Relaxed structures from a DFT study of the reaction O-H* + BCl3 → O-BCl2* + HCl (first ligand exchange) on hydroxylated monoclinic HfO2(-111), with 2.3 terminal OH and 2.3 bridging OH per nm²

They can include metastable forms, forms that only their symmetry keeps from distorting, and reference structures, such as a clean host or a free molecule. Many lattices were held, and may come from another functional. Learned potentials proposed many of the starting structures, and made any amorphous part.

A slab (1 B, 3 Cl, 12 H, 36 Hf and 78 O atoms), relaxed in r2SCAN+rVV10 with the first 45 atoms held:
130
Lattice="11.8704 0 0 -4.9449 11.0328 0 0 0 27.5" pbc="T T F"
H 5.751 0.775 6.004
H 0.148 4.439 6
H 6.411 8.122 6.001
O 6.536 0.742 6.556
O 0.933 4.409 6.553
O 7.196 8.091 6.554
H 7.313 2.317 6.789
H 1.708 5.995 6.787
H -3.897 9.674 6.787
O 7.827 3.063 7.194
O 2.221 6.74 7.193
O -3.384 10.418 7.194
O 10.59 0.437 7.717
O 4.985 4.115 7.717
O -0.62 7.793 7.717
O 4.18 0.523 7.891
O -1.425 4.201 7.891
O 4.84 7.878 7.891
O 1.743 1.992 8.309
Hf 9.5 2.307 8.263
O 8.008 5.67 8.308
Hf 3.895 5.984 8.263
O 2.403 9.348 8.307
Hf -1.71 9.662 8.263
Hf 6.26 0.164 8.485
O 8.253 0.694 8.528
Hf 3.756 2.563 8.468
Hf 0.655 3.841 8.484
O 2.648 4.372 8.528
Hf -1.849 6.241 8.467
Hf 6.92 7.519 8.484
O -2.957 8.05 8.527
Hf 4.416 9.918 8.467
Hf 0.508 0.409 8.787
Hf 6.774 4.087 8.787
Hf 1.168 7.764 8.787
O 5.817 2.115 9.188
O 0.213 5.793 9.187
O 6.478 9.47 9.187
O -0.555 2.245 9.378
O 5.71 5.923 9.378
O 0.105 9.6 9.378
O 8.502 3.201 9.728
O 2.897 6.879 9.728
O -2.708 10.556 9.728
O 3.702 2.78 10.434
O -1.902 6.445 10.435
O 4.366 10.123 10.435
O 6.607 0.15 10.782
O 1.012 3.832 10.786
O 7.276 7.523 10.792
O 0.207 0.288 10.942
O 6.468 3.983 10.945
O 0.861 7.652 10.936
Hf 5.486 1.99 11.301
Hf -0.107 5.652 11.29
Hf 6.147 9.335 11.29
Hf -0.264 2.281 11.544
Hf 0.385 9.636 11.539
O 4.218 0.411 11.591
O -1.376 4.088 11.602
Hf 5.994 5.97 11.574
O 4.875 7.774 11.588
O 9.633 1.673 11.676
Hf 8.514 3.491 11.747
O 4.028 5.37 11.715
O -1.602 9.036 11.677
Hf -2.695 10.86 11.743
Hf 2.905 7.181 11.753
Hf 8.357 0.117 11.974
Hf 2.763 3.791 11.999
Hf -2.847 7.459 11.981
O 1.764 1.796 12.338
O 8.043 5.474 12.334
O 2.41 9.162 12.339
O 7.243 1.948 12.482
O 1.637 5.634 12.505
O -3.985 9.303 12.555
O -1.06 6.677 12.841
O 4.52 2.973 12.856
O 5.215 10.325 12.863
O -0.28 2.53 13.573
O 6.055 6.349 13.59
O 0.348 9.889 13.574
O 8.836 3.526 13.898
O 3.184 7.256 13.926
O -2.402 10.889 13.895
O 8.02 -0.001 14.049
O 2.391 3.634 14.082
O -3.17 7.34 14.095
Hf 1.475 1.699 14.503
Hf 7.74 5.346 14.471
Hf 2.104 9.062 14.494
O 5.592 1.385 14.743
O -0.017 5.074 14.729
Hf -3.612 9.307 14.708
Hf 7.588 1.924 14.768
Hf 4.487 3.225 14.847
O 6.514 3.75 14.792
Hf 1.986 5.614 14.774
Hf -1.111 6.876 14.806
Hf 5.152 10.594 14.82
O 0.261 0.091 14.997
Hf -1.256 3.471 15.039
O 0.883 7.459 14.994
O 6.3 8.758 14.962
Hf -0.603 10.85 15.049
Hf 4.95 7.186 15.094
O 4.048 5.248 15.187
O 9.668 1.568 15.392
O -1.621 8.943 15.446
O 3.899 9.089 15.51
O 3.254 1.643 15.578
O -2.345 5.332 15.561
O 0.427 2.719 16.091
O 6.618 6.126 16.102
O 1.061 10.077 16.094
H 0.955 3.463 16.492
H 1.586 10.829 16.492
O 7.308 1.315 16.686
O 1.76 5.009 16.692
O -3.754 8.855 16.919
H 8.069 1.308 17.274
H 2.532 5.008 17.27
H 7.471 8.224 17.28
H -2.887 8.612 17.272
B 6.214 5.759 17.369
Cl 5.454 4.038 17.609
Cl 4.666 7.066 17.691
Cl 7.44 6.084 18.694

A slab (1 B, 2 Cl, 11 H, 36 Hf and 78 O atoms), relaxed in r2SCAN+rVV10 with the first 45 atoms held:
128
Lattice="11.8704 0 0 -4.9449 11.0328 0 0 0 27.5" pbc="T T F"
H 5.751 0.775 6.004
H 0.148 4.439 6
H 6.411 8.122 6.001
O 6.536 0.742 6.556
O 0.933 4.409 6.553
O 7.196 8.091 6.554
H 7.313 2.317 6.789
H 1.708 5.995 6.787
H -3.897 9.674 6.787
O 7.827 3.063 7.194
O 2.221 6.74 7.193
O -3.384 10.418 7.194
O 10.59 0.437 7.717
O 4.985 4.115 7.717
O -0.62 7.793 7.717
O 4.18 0.523 7.891
O -1.425 4.201 7.891
O 4.84 7.878 7.891
O 1.743 1.992 8.309
Hf 9.5 2.307 8.263
O 8.008 5.67 8.308
Hf 3.895 5.984 8.263
O 2.403 9.348 8.307
Hf -1.71 9.662 8.263
Hf 6.26 0.164 8.485
O 8.253 0.694 8.528
Hf 3.756 2.563 8.468
Hf 0.655 3.841 8.484
O 2.648 4.372 8.528
Hf -1.849 6.241 8.467
Hf 6.92 7.519 8.484
O -2.957 8.05 8.527
Hf 4.416 9.918 8.467
Hf 0.508 0.409 8.787
Hf 6.774 4.087 8.787
Hf 1.168 7.764 8.787
O 5.817 2.115 9.188
O 0.213 5.793 9.187
O 6.478 9.47 9.187
O -0.555 2.245 9.378
O 5.71 5.923 9.378
O 0.105 9.6 9.378
O 8.502 3.201 9.728
O 2.897 6.879 9.728
O -2.708 10.556 9.728
O 3.698 2.77 10.433
O -1.905 6.445 10.436
O 4.362 10.125 10.434
O 6.606 0.147 10.785
O 1.009 3.823 10.781
O 7.279 7.509 10.791
O 0.212 0.294 10.942
O 6.472 3.981 10.936
O 0.863 7.66 10.943
Hf 5.491 1.982 11.289
Hf -0.111 5.654 11.294
Hf 6.148 9.333 11.287
Hf -0.266 2.276 11.538
Hf 5.996 5.964 11.54
O 4.221 0.415 11.612
O -1.379 4.082 11.604
O 4.881 7.772 11.594
Hf 0.386 9.639 11.581
O 9.63 1.673 11.673
Hf 8.513 3.487 11.747
O 4.023 5.37 11.682
O -1.59 9.033 11.696
Hf 2.899 7.18 11.751
Hf -2.687 10.851 11.751
Hf 8.356 0.119 11.979
Hf 2.754 3.809 11.98
Hf -2.834 7.453 11.997
O 1.781 1.793 12.351
O 8.034 5.468 12.352
O 2.417 9.163 12.353
O 7.232 1.946 12.491
O 1.632 5.635 12.49
O -3.976 9.304 12.513
O 4.549 3.018 12.828
O 5.203 10.337 12.85
O -1.064 6.637 12.851
O -0.267 2.533 13.567
O 6.009 6.277 13.57
O 0.348 9.905 13.618
O 8.809 3.488 13.889
O 3.21 7.215 13.911
O -2.385 10.884 13.959
O 8.039 0 14.075
O 2.416 3.685 14.072
O -3.147 7.338 14.105
Hf 1.488 1.694 14.49
Hf 7.739 5.355 14.485
Hf 2.103 9.047 14.495
O 5.607 1.429 14.745
Hf -3.686 9.32 14.715
Hf 7.6 1.937 14.801
Hf 4.5 3.261 14.787
O 0.008 5.036 14.771
Hf 2.013 5.625 14.813
Hf -1.088 6.782 14.846
O 6.259 8.773 14.821
Hf 5.123 10.58 14.812
O 0.895 7.437 14.933
O 0.223 0.115 14.957
Hf -1.266 3.433 15.03
O 6.522 3.788 14.97
Hf 4.993 7.15 15.047
Hf -0.573 10.94 15.148
O 4.093 5.255 15.338
O 9.67 1.566 15.416
O -1.5 8.903 15.418
O 3.275 1.753 15.522
O 9.515 5.239 15.525
O 3.919 9.019 15.554
O 0.437 2.697 16.099
O 6.705 6.385 16.09
O 1.161 10.091 16.059
H 0.971 3.386 16.543
H 1.661 10.797 16.541
H 7.256 7.042 16.557
O 7.318 1.39 16.733
O -3.464 8.777 16.678
B -2.1 8.823 16.738
O 1.844 5.3 16.777
H 8.079 1.395 17.32
H 1.118 5.655 17.3
Cl -1.234 7.316 17.598
Cl -1.48 10.515 17.606

A slab (1 B, 2 Cl, 11 H, 36 Hf and 78 O atoms), relaxed in r2SCAN+rVV10 with the first 45 atoms held:
128
Lattice="11.8704 0 0 -4.9449 11.0328 0 0 0 27.5" pbc="T T F"
H 5.751 0.775 6.004
H 0.148 4.439 6
H 6.411 8.122 6.001
O 6.536 0.742 6.556
O 0.933 4.409 6.553
O 7.196 8.091 6.554
H 7.313 2.317 6.789
H 1.708 5.995 6.787
H -3.897 9.674 6.787
O 7.827 3.063 7.194
O 2.221 6.74 7.193
O -3.384 10.418 7.194
O 10.59 0.437 7.717
O 4.985 4.115 7.717
O -0.62 7.793 7.717
O 4.18 0.523 7.891
O -1.425 4.201 7.891
O 4.84 7.878 7.891
O 1.743 1.992 8.309
Hf 9.5 2.307 8.263
O 8.008 5.67 8.308
Hf 3.895 5.984 8.263
O 2.403 9.348 8.307
Hf -1.71 9.662 8.263
Hf 6.26 0.164 8.485
O 8.253 0.694 8.528
Hf 3.756 2.563 8.468
Hf 0.655 3.841 8.484
O 2.648 4.372 8.528
Hf -1.849 6.241 8.467
Hf 6.92 7.519 8.484
O -2.957 8.05 8.527
Hf 4.416 9.918 8.467
Hf 0.508 0.409 8.787
Hf 6.774 4.087 8.787
Hf 1.168 7.764 8.787
O 5.817 2.116 9.188
O 0.213 5.793 9.187
O 6.478 9.47 9.187
O -0.556 2.245 9.378
O 5.71 5.923 9.378
O 0.104 9.6 9.378
O 8.502 3.201 9.728
O 2.897 6.879 9.728
O -2.708 10.556 9.728
O 3.698 2.762 10.431
O -1.906 6.447 10.438
O 4.36 10.121 10.434
O 6.606 0.144 10.786
O 1.006 3.825 10.779
O 7.279 7.508 10.794
O 0.21 0.293 10.941
O 6.473 3.98 10.935
O 0.863 7.66 10.943
Hf 5.493 1.98 11.288
Hf -0.115 5.657 11.297
Hf 6.148 9.333 11.287
Hf -0.267 2.276 11.536
Hf 5.997 5.962 11.54
O 4.223 0.415 11.618
O -1.381 4.084 11.605
O 4.883 7.771 11.602
Hf 0.384 9.637 11.583
O 9.627 1.673 11.671
Hf 8.512 3.487 11.748
O 4.021 5.37 11.672
Hf 2.9 7.18 11.75
O -1.592 9.035 11.694
Hf -2.688 10.853 11.752
Hf 8.355 0.117 11.979
Hf 2.756 3.806 11.967
Hf -2.833 7.454 12.003
O 1.777 1.795 12.348
O 8.032 5.469 12.355
O 2.415 9.16 12.357
O 7.231 1.944 12.491
O 1.632 5.635 12.491
O -3.976 9.305 12.513
O 4.556 3.025 12.823
O 5.2 10.338 12.848
O -1.06 6.649 12.859
O -0.275 2.532 13.562
O 5.994 6.25 13.574
O 0.341 9.892 13.623
O 8.798 3.489 13.892
O 3.208 7.201 13.907
O 2.43 3.688 14.049
O -2.39 10.889 13.962
O -3.153 7.334 14.11
O 3.087 11.029 14.075
Hf 1.476 1.702 14.497
Hf 7.739 5.353 14.488
Hf 2.096 9.041 14.499
O 5.597 1.433 14.738
O 0.003 5.034 14.74
Hf -3.687 9.323 14.715
Hf 7.593 1.936 14.799
Hf 4.497 3.265 14.781
Hf 1.995 5.608 14.794
O 6.254 8.771 14.813
Hf 5.118 10.579 14.81
Hf -1.088 6.778 14.864
O 0.216 0.114 14.953
Hf -1.266 3.427 15.036
O 6.513 3.791 14.981
Hf 4.991 7.152 15.04
O 0.905 7.424 14.973
Hf -0.582 10.941 15.149
O 9.66 1.561 15.41
O 4.067 5.274 15.407
O -1.511 8.906 15.416
O 3.273 1.766 15.519
O 9.517 5.236 15.529
O 3.913 9.013 15.554
O 0.426 2.701 16.083
O 6.702 6.389 16.091
O 1.158 10.095 16.056
H 0.94 3.457 16.487
H 7.253 7.053 16.549
H 1.655 10.803 16.538
O 7.309 1.394 16.732
O 1.71 4.974 16.702
O -3.478 8.79 16.677
B -2.112 8.816 16.741
H 8.073 1.394 17.316
H 2.47 4.947 17.291
Cl -1.259 7.338 17.596
Cl -1.488 10.536 17.596

A slab (1 B, 2 Cl, 11 H, 36 Hf and 78 O atoms), relaxed in r2SCAN+rVV10 with the first 45 atoms held:
128
Lattice="11.8704 0 0 -4.9449 11.0328 0 0 0 27.5" pbc="T T F"
H 5.751 0.775 6.004
H 0.148 4.439 6
H 6.411 8.122 6.001
O 6.536 0.742 6.556
O 0.933 4.409 6.553
O 7.196 8.091 6.554
H 7.313 2.317 6.789
H 1.708 5.995 6.787
H -3.897 9.674 6.787
O 7.827 3.063 7.194
O 2.221 6.74 7.193
O -3.384 10.418 7.194
O 10.59 0.437 7.717
O 4.985 4.115 7.717
O -0.62 7.793 7.717
O 4.18 0.523 7.891
O -1.425 4.201 7.891
O 4.84 7.878 7.891
O 1.743 1.992 8.309
Hf 9.5 2.307 8.263
O 8.008 5.67 8.308
Hf 3.895 5.984 8.263
O 2.403 9.348 8.307
Hf -1.71 9.662 8.263
Hf 6.26 0.164 8.485
O 8.253 0.694 8.528
Hf 3.756 2.563 8.468
Hf 0.655 3.841 8.484
O 2.648 4.372 8.528
Hf -1.849 6.241 8.467
Hf 6.92 7.519 8.484
O -2.957 8.05 8.527
Hf 4.416 9.918 8.467
Hf 0.508 0.409 8.787
Hf 6.774 4.087 8.787
Hf 1.168 7.764 8.787
O 5.817 2.115 9.188
O 0.213 5.793 9.187
O 6.478 9.47 9.187
O -0.555 2.245 9.378
O 5.71 5.923 9.378
O 0.105 9.6 9.378
O 8.502 3.201 9.728
O 2.897 6.879 9.728
O -2.708 10.556 9.728
O 3.704 2.771 10.433
O -1.905 6.454 10.435
O 4.362 10.126 10.439
O 6.618 0.149 10.789
O 1.006 3.832 10.777
O 7.272 7.514 10.792
O 0.207 0.296 10.942
O 6.473 3.976 10.94
O 0.863 7.654 10.938
Hf 5.496 1.978 11.294
Hf -0.116 5.657 11.292
Hf 6.142 9.341 11.307
Hf -0.268 2.282 11.54
Hf 5.997 5.96 11.542
Hf 0.393 9.637 11.543
O 4.224 0.415 11.599
O -1.385 4.092 11.596
O 4.883 7.766 11.613
O 9.63 1.679 11.688
Hf 8.513 3.49 11.749
O 4.022 5.363 11.677
O -1.59 9.04 11.681
Hf -2.696 10.858 11.746
Hf 2.902 7.172 11.751
Hf 8.369 0.108 12.004
Hf 2.755 3.8 11.978
Hf -2.85 7.472 11.988
O 1.771 1.806 12.338
O 8.035 5.475 12.345
O 2.424 9.15 12.353
O 7.241 1.945 12.509
O 1.626 5.627 12.499
O -3.972 9.309 12.524
O 4.547 3.006 12.839
O -1.069 6.678 12.848
O 5.196 10.329 12.871
O -0.265 2.584 13.56
O 5.997 6.226 13.577
O 0.38 9.905 13.571
O 8.801 3.539 13.91
O 3.191 7.192 13.908
O -2.391 10.901 13.9
O 2.432 3.668 14.075
O -3.199 7.337 14.098
O 3.085 11.007 14.102
Hf 1.472 1.705 14.487
Hf 7.741 5.351 14.489
Hf 2.12 9.037 14.504
O 5.591 1.397 14.736
O -0.015 5.082 14.748
Hf -3.608 9.321 14.744
Hf 7.591 1.93 14.795
Hf 4.492 3.214 14.804
Hf 1.98 5.608 14.8
Hf -1.12 6.895 14.813
O 6.273 8.745 14.809
O 0.242 0.115 14.867
Hf 5.147 10.57 14.87
Hf -1.26 3.478 15.032
O 6.506 3.77 14.984
Hf 4.99 7.151 15.027
O 0.894 7.453 14.996
Hf -0.598 10.833 15.04
O 9.659 1.59 15.374
O 4.058 5.254 15.398
O -1.573 8.924 15.352
O 3.904 8.979 15.55
O 3.261 1.667 15.563
O -2.353 5.342 15.572
O 0.416 2.709 16.082
O 6.662 6.334 16.109
O 1.072 10.069 16.091
H 0.934 3.456 16.494
H 1.591 10.818 16.496
O 7.306 1.326 16.718
O 1.702 4.996 16.719
H 7.202 6.906 16.672
O -3.856 9.137 16.815
H 8.078 1.29 17.291
H 2.483 4.962 17.279
Cl 5.81 10.562 17.641
B 7.197 9.366 17.787
Cl 7.247 8.539 19.348

A slab (1 B, 3 Cl, 12 H, 36 Hf and 78 O atoms), relaxed in r2SCAN+rVV10 with the first 45 atoms held:
130
Lattice="11.8704 0 0 -4.9449 11.0328 0 0 0 27.5" pbc="T T F"
H 5.751 0.775 6.004
H 0.148 4.439 6
H 6.411 8.122 6.001
O 6.536 0.742 6.556
O 0.933 4.409 6.553
O 7.196 8.091 6.554
H 7.313 2.317 6.789
H 1.708 5.995 6.787
H -3.897 9.674 6.787
O 7.827 3.063 7.194
O 2.221 6.74 7.193
O -3.384 10.418 7.194
O 10.59 0.437 7.717
O 4.985 4.115 7.717
O -0.62 7.793 7.717
O 4.18 0.523 7.891
O -1.425 4.201 7.891
O 4.84 7.878 7.891
O 1.743 1.992 8.309
Hf 9.5 2.307 8.263
O 8.008 5.67 8.308
Hf 3.895 5.984 8.263
O 2.403 9.348 8.307
Hf -1.71 9.662 8.263
Hf 6.26 0.164 8.485
O 8.253 0.694 8.528
Hf 3.756 2.563 8.468
Hf 0.655 3.841 8.484
O 2.648 4.372 8.528
Hf -1.849 6.241 8.467
Hf 6.92 7.519 8.484
O -2.957 8.05 8.527
Hf 4.416 9.918 8.467
Hf 0.508 0.409 8.787
Hf 6.774 4.087 8.787
Hf 1.168 7.764 8.787
O 5.817 2.115 9.188
O 0.213 5.793 9.187
O 6.478 9.47 9.187
O -0.555 2.245 9.378
O 5.71 5.923 9.378
O 0.105 9.6 9.378
O 8.502 3.201 9.728
O 2.897 6.879 9.728
O -2.708 10.556 9.728
O 3.703 2.765 10.432
O -1.907 6.443 10.431
O 4.359 10.126 10.442
O 6.619 0.147 10.795
O 1.007 3.827 10.775
O 7.267 7.518 10.793
O 0.208 0.296 10.943
O 6.472 3.974 10.938
O 0.863 7.657 10.937
Hf 5.502 1.979 11.293
Hf -0.11 5.651 11.288
Hf 6.13 9.346 11.308
Hf -0.267 2.279 11.544
Hf 5.994 5.959 11.543
O 4.228 0.416 11.599
O -1.383 4.09 11.602
O 4.879 7.767 11.614
Hf 0.39 9.638 11.556
O 9.631 1.676 11.689
O 4.019 5.366 11.674
O -1.595 9.04 11.677
Hf -2.687 10.869 11.74
Hf 8.513 3.488 11.752
Hf 2.898 7.175 11.754
Hf 8.371 0.108 12.018
Hf 2.756 3.8 11.975
Hf -2.847 7.461 11.968
O 1.773 1.805 12.345
O 8.032 5.472 12.342
O 2.41 9.154 12.365
O 7.243 1.944 12.512
O 1.625 5.628 12.49
O -3.968 9.313 12.52
O 4.555 3.013 12.831
O -1.064 6.681 12.832
O 5.196 10.325 12.884
O -0.266 2.571 13.563
O 5.992 6.224 13.576
O 0.345 9.891 13.596
O 8.799 3.539 13.914
O 3.181 7.19 13.907
O -2.377 10.894 13.9
O 2.428 3.678 14.063
O -3.194 7.334 14.072
O 3.081 11.004 14.112
Hf 1.473 1.707 14.503
Hf 7.735 5.353 14.493
Hf 2.109 9.038 14.51
O 5.596 1.39 14.743
O -0.019 5.079 14.725
Hf -3.625 9.32 14.658
Hf 7.593 1.925 14.809
Hf 4.5 3.231 14.793
Hf 1.979 5.606 14.798
Hf -1.115 6.882 14.795
O 6.287 8.74 14.805
O 0.25 0.097 14.864
Hf 5.149 10.565 14.903
Hf -1.261 3.474 15.03
O 6.513 3.769 14.994
Hf 4.987 7.149 15.034
O 0.885 7.45 15.004
Hf -0.608 10.851 15.079
O 9.665 1.586 15.375
O 4.055 5.258 15.393
O -1.626 8.904 15.416
O 3.282 1.708 15.521
O 3.899 8.97 15.54
O -2.351 5.353 15.568
O 0.414 2.722 16.07
O 6.654 6.338 16.103
O 1.065 10.067 16.103
H 0.931 3.461 16.5
H 1.589 10.81 16.515
H 7.152 6.977 16.638
O 7.318 1.312 16.725
O 1.692 4.991 16.711
O -3.793 8.81 16.853
H -2.838 8.64 16.98
H 8.082 1.279 17.31
H 2.455 4.957 17.296
Cl 5.878 10.304 17.59
Cl 1.917 0.179 17.788
B -4.183 9.752 17.916
Cl 7.757 8.964 19.547

A slab (1 B, 3 Cl, 12 H, 36 Hf and 78 O atoms), relaxed in r2SCAN+rVV10 with the first 45 atoms held:
130
Lattice="11.8704 0 0 -4.9449 11.0328 0 0 0 27.5" pbc="T T F"
H 5.751 0.775 6.004
H 0.148 4.439 6
H 6.411 8.122 6.001
O 6.536 0.742 6.556
O 0.933 4.409 6.553
O 7.196 8.091 6.554
H 7.313 2.317 6.789
H 1.708 5.995 6.787
H -3.897 9.674 6.787
O 7.827 3.063 7.194
O 2.221 6.74 7.193
O -3.384 10.418 7.194
O 10.59 0.437 7.717
O 4.985 4.115 7.717
O -0.62 7.793 7.717
O 4.18 0.523 7.891
O -1.425 4.201 7.891
O 4.84 7.878 7.891
O 1.743 1.992 8.309
Hf 9.5 2.307 8.263
O 8.008 5.67 8.308
Hf 3.895 5.984 8.263
O 2.403 9.348 8.307
Hf -1.71 9.662 8.263
Hf 6.26 0.164 8.485
O 8.253 0.694 8.528
Hf 3.756 2.563 8.468
Hf 0.655 3.841 8.484
O 2.648 4.372 8.528
Hf -1.849 6.241 8.467
Hf 6.92 7.519 8.484
O -2.957 8.05 8.527
Hf 4.416 9.918 8.467
Hf 0.508 0.409 8.787
Hf 6.774 4.087 8.787
Hf 1.168 7.764 8.787
O 5.817 2.115 9.188
O 0.213 5.793 9.187
O 6.478 9.47 9.187
O -0.555 2.245 9.378
O 5.71 5.923 9.378
O 0.105 9.6 9.378
O 8.502 3.201 9.728
O 2.897 6.879 9.728
O -2.708 10.556 9.728
O 3.703 2.767 10.429
O -1.909 6.446 10.432
O 4.369 10.131 10.439
O 6.614 0.147 10.799
O 1.006 3.831 10.77
O 7.275 7.525 10.795
O 0.209 0.291 10.947
O 6.469 3.975 10.934
O 0.859 7.66 10.942
Hf 5.499 1.979 11.292
Hf -0.113 5.655 11.286
Hf 6.141 9.342 11.295
Hf -0.266 2.282 11.536
Hf 5.994 5.962 11.537
O 4.225 0.414 11.598
O -1.387 4.088 11.589
O 4.88 7.768 11.59
Hf 0.382 9.64 11.593
O 9.635 1.668 11.696
Hf 8.513 3.483 11.749
O 4.025 5.368 11.679
Hf 2.898 7.178 11.748
O -1.603 9.039 11.686
Hf -2.68 10.868 11.75
Hf 8.363 0.108 12.003
Hf 2.757 3.807 11.966
Hf -2.847 7.458 11.978
O 1.773 1.809 12.33
O 8.026 5.462 12.335
O 2.423 9.159 12.345
O 7.239 1.947 12.504
O 1.623 5.634 12.484
O -3.971 9.318 12.555
O 4.548 3.004 12.829
O -1.075 6.668 12.839
O 5.203 10.286 12.882
O -0.263 2.595 13.552
O 6.01 6.28 13.573
O 0.341 9.874 13.627
O 8.809 3.531 13.912
O 3.195 7.184 13.898
O -2.359 10.919 13.931
O 2.428 3.7 14.046
O -3.221 7.321 14.072
O 3.097 11.022 14.089
Hf 1.48 1.723 14.473
Hf 7.746 5.346 14.477
Hf 2.106 9.038 14.481
O -0.018 5.074 14.746
Hf -3.596 9.335 14.669
O 0.241 0.126 14.85
O 5.586 1.401 14.793
Hf 7.588 1.924 14.81
Hf 4.493 3.238 14.79
Hf 1.973 5.615 14.795
Hf -1.128 6.888 14.803
O 6.508 3.776 14.944
Hf 5.155 10.575 14.86
Hf -1.256 3.472 15.03
Hf 4.989 7.149 15.037
O 0.885 7.443 14.995
O 6.348 8.754 15.007
Hf -0.608 10.875 15.218
O 9.678 1.574 15.376
O 4.064 5.276 15.405
O -1.668 8.863 15.365
O 3.247 1.756 15.512
O 3.925 8.975 15.508
O -2.359 5.344 15.575
O 1.202 10.057 16.047
O 0.415 2.701 16.084
O 6.65 6.278 16.118
H 0.94 3.447 16.491
H 1.666 10.756 16.561
O 1.709 4.978 16.71
H 7.176 6.804 16.728
O 7.359 1.41 16.753
O -3.676 9.686 17.045
H 8.147 1.416 17.304
H 2.494 4.931 17.264
H -2.695 9.888 17.325
Cl 5.63 10.375 17.685
Cl -1.137 10.809 17.706
B 7.349 10.077 18.019
Cl -4.015 10.264 19.67

A slab (1 B, 3 Cl, 12 H, 36 Hf and 78 O atoms), relaxed in r2SCAN+rVV10 with the first 45 atoms held:
130
Lattice="11.8704 0 0 -4.9449 11.0328 0 0 0 27.5" pbc="T T F"
H 5.751 0.775 6.004
H 0.148 4.439 6
H 6.411 8.122 6.001
O 6.536 0.742 6.556
O 0.933 4.409 6.553
O 7.196 8.091 6.554
H 7.313 2.317 6.789
H 1.708 5.995 6.787
H -3.897 9.674 6.787
O 7.827 3.063 7.194
O 2.221 6.74 7.193
O -3.384 10.418 7.194
O 10.59 0.437 7.717
O 4.985 4.115 7.717
O -0.62 7.793 7.717
O 4.18 0.523 7.891
O -1.425 4.201 7.891
O 4.84 7.878 7.891
O 1.743 1.992 8.309
Hf 9.5 2.307 8.263
O 8.008 5.67 8.308
Hf 3.895 5.984 8.263
O 2.403 9.348 8.307
Hf -1.71 9.662 8.263
Hf 6.26 0.164 8.485
O 8.253 0.694 8.528
Hf 3.756 2.563 8.468
Hf 0.655 3.841 8.484
O 2.648 4.372 8.528
Hf -1.849 6.241 8.467
Hf 6.92 7.519 8.484
O -2.957 8.05 8.527
Hf 4.416 9.918 8.467
Hf 0.508 0.409 8.787
Hf 6.774 4.087 8.787
Hf 1.168 7.764 8.787
O 5.817 2.115 9.188
O 0.213 5.793 9.187
O 6.478 9.47 9.187
O -0.555 2.245 9.378
O 5.71 5.923 9.378
O 0.105 9.6 9.378
O 8.502 3.201 9.728
O 2.897 6.879 9.728
O -2.708 10.556 9.728
O 3.704 2.771 10.429
O -1.907 6.448 10.431
O 4.37 10.134 10.44
O 6.616 0.147 10.799
O 1.007 3.833 10.771
O 7.275 7.523 10.791
O 0.208 0.292 10.947
O 6.468 3.976 10.935
O 0.86 7.661 10.942
Hf 5.499 1.979 11.291
Hf -0.111 5.655 11.286
Hf 6.142 9.341 11.294
Hf -0.267 2.283 11.536
Hf 5.994 5.963 11.539
O 4.223 0.415 11.591
O -1.387 4.089 11.583
O 4.88 7.768 11.582
Hf 0.384 9.642 11.591
O 9.635 1.667 11.701
Hf 8.513 3.484 11.749
O 4.028 5.369 11.688
O -1.601 9.04 11.691
Hf -2.682 10.869 11.749
Hf 2.899 7.181 11.751
Hf 8.362 0.106 12.003
Hf 2.757 3.808 11.967
Hf -2.847 7.459 11.974
O 1.773 1.811 12.328
O 8.023 5.465 12.333
O 2.424 9.159 12.349
O 7.238 1.946 12.506
O 1.626 5.638 12.486
O -3.974 9.313 12.547
O 4.546 3 12.827
O -1.075 6.665 12.835
O 5.198 10.274 12.888
O -0.263 2.6 13.55
O 6.017 6.306 13.577
O 0.357 9.896 13.622
O 8.812 3.535 13.908
O 3.203 7.196 13.905
O -2.356 10.921 13.923
O 2.431 3.7 14.046
O -3.218 7.321 14.07
O 3.096 11.023 14.093
Hf 1.479 1.723 14.472
Hf 7.751 5.35 14.478
Hf 2.11 9.047 14.493
O -0.013 5.077 14.746
Hf -3.581 9.326 14.664
O 0.245 0.123 14.814
O 5.585 1.401 14.792
Hf 7.585 1.929 14.803
Hf 4.492 3.235 14.787
Hf 1.979 5.619 14.795
Hf -1.121 6.888 14.797
O 6.507 3.773 14.927
Hf 5.157 10.586 14.861
Hf -1.254 3.478 15.029
Hf 4.992 7.152 15.047
O 0.891 7.448 14.99
O 6.346 8.771 15.061
Hf -0.614 10.869 15.204
O -1.626 8.87 15.313
O 9.673 1.582 15.377
O 4.06 5.277 15.405
O 3.248 1.751 15.513
O 3.929 8.988 15.528
O -2.356 5.343 15.574
O 0.415 2.704 16.079
O 6.651 6.259 16.095
O 1.177 10.063 16.066
H 0.94 3.448 16.488
H 1.656 10.778 16.55
O 7.343 1.406 16.747
O 1.708 4.987 16.711
H 7.099 6.608 16.872
O -3.674 9.5 16.94
H 8.128 1.399 17.302
H 2.496 4.938 17.259
H -2.743 9.896 17.328
B 7.103 9.434 17.713
Cl 5.856 10.705 17.7
Cl -1.305 10.751 17.712
Cl 6.864 8.115 18.85
